Calculated properties

Crystal  Symmetry  Case  Method  Remark  Result
CuZn2P2O8(001)  P-1  film thickness 12.3 Å  vdW-DF-C09  -  EA 6.52 eV
RbSbO2(001)  C2/c  film thickness 4.7 Å  BEEF-vdW  -  EA 2.04 eV
Fe2CoPdNi2  -  (100) thin film, ~11 Å thick, indexed on the ordered crystal's axes, outermost Ni replaced by Ir  PBEsol  -  mean NN distance 2.406 angstrom; height difference Δz between the highest and lowest atoms 10.05 angstrom; dNN between a substituted site and the rest of the film 2.458 angstrom
CuGa3Al2O8  Imm2  F substituting for O (F(O)) (next to 2 Al and 2 Ga), 1/16 substitution  r2SCAN  -  substitutional energy 1.46 eV
Ga5AlAs4Sb2  Pmm2  -  HSE06  -  theoretical widest band gap in the vicinity of the Fermi level 0.983 eV; theoretical ε(lowest unoccupied) − ε(highest occupied) 0.983 eV
La8P3NTe4  R-3m  neutral missing La atom (v(La)) (next to 3 P and 3 Te), 32-site supercell, all Δμ = 0 relative to the elemental phases  r2SCAN+SOC  doubtful: it includes the strain energy of another functional's geometry  ΔEf 3.77 eV
Sc3Ir2CoSn3  P-62m  Nb substituting for Sc (Nb(Sc)), 1/9 substitution  HSE06  doubtful  near-Fermi-level density of states (DOS, window half-width ≈ 0.4 eV) 0.116 states/eV per atom; total magnetic moment per cell 2.005 μB; max. atomic spin moment ms 1.119 μB
CrCo2  Cmcm  (001) surface, 5.9 Å film  PBEsol  doubtful  mean NN distance 2.372 angstrom; film thickness (nucleus to nucleus) 3.899 angstrom; minimum distance between any two atoms 2.348 angstrom
Sn2NiF6  P-3  isolated sheet, 2L  r2SCAN+rVV10  -  max. atomic spin moment ms 1.748 μB
In4Bi3  R-3  neutral C interstitial, 28-atom cell, In-rich  r2SCAN+SOC  doubtful: it includes the strain energy of another functional's geometry  ΔEf 2.91 eV
gamma-titanium aluminide  -  -  HSE06  -  near-Fermi-level density of states (DOS, window half-width ≈ 0.4 eV) 0.608 states/eV per atom
TiCu4  I4/m  Mo substituting for Ti (Mo(Ti)), 1/6 substitution  mTASK  -  near-Fermi-level density of states (DOS, window half-width ≈ 0.4 eV) 0.501 states/eV per atom
Ca2LaY  P4mm  (110) surface, 5.3 Å film  r2SCAN  doubtful  near-Fermi-level density of states (DOS, window half-width ≈ 0.2 eV) 1.548 states/eV per atom
La3Ni2Ge2  Immm  -  SevenNet-l3i5 (machine-learned potential)  -  compression modulus 58 GPa
Hf3VS4Se4  Pm  P substituting for Se (P(Se)) (site 3 of 4), with 25% phosphorus  r2SCAN+D3(BJ)  -  near-Fermi-level density of states (DOS, window half-width ≈ 0.4 eV) 0.236 states/eV per atom; spin polarization near the Fermi level 31.42 %; total magnetic moment per cell 0.347 μB; max. atomic spin moment ms 0.625 μB
Pd6Ag2B(111)  Fm-3m  film thickness 13.9 Å  PBEsol  -  γ_surf 1.42 J/m²